Simulation summary

When Hf2Ti2VN5 in I4mm is calculated with SevenNet-0 (machine-learned potential), the Voigt–Reuss–Hill shear modulus is 101.6 GPa, the Hill-averaged Young's modulus is 271.1 GPa, the c11 is 432.9 GPa, the c12 is 293.1 GPa, the c13 is 137.6 GPa and the c33 is 466.1 GPa.